r²SCAN+U run on La4Mn5Si4O22 in No. 12 finished: dNN(Si–O) = 1.59 Å, dNN(Mn–O) = 1.86 Å, dNN(La–O) = 2.46 Å
r²SCAN+U run on Na2Fe(SO4)F3 in P21/m finished: dNN(S–O) = 1.45 Å, dNN(Fe–F) = 1.91 Å, dNN(Na–F) = 2.26 Å
r²SCAN+U+rVV10 run on Mn(SO4)2 in No. 12 finished: dNN(S–O) = 1.42 Å, dNN(Mn–O) = 1.91 Å
r²SCAN run on Hf2N2Se in P63/mmc finished: dNN(Hf–N) = 2.13 Å, dNN(Hf–Se) = 2.89 Å
r²SCAN+rVV10 run on CdAlAsSe in No. 160 finished: dNN(Al–Se) = 2.42 Å, dNN(Al–As) = 2.48 Å, dNN(Cd–As) = 2.59 Å
r²SCAN run on HfZr2N4 in No. 63 finished: dNN(Hf–N) = 2.13 Å, dNN(Zr–N) = 2.16 Å
r²SCAN+rVV10 run on C5H4O4 in No. 63 finished: dNN(C–H) = 1.08 Å, dNN(C–O) = 1.20 Å, C–C nearest-neighbor distance = 1.45 Å
r²SCAN+rVV10 run on Ba3YScS6 in R-3c finished: dNN(Sc–S) = 2.59 Å, dNN(Y–S) = 2.76 Å, dNN(Ba–S) = 3.15 Å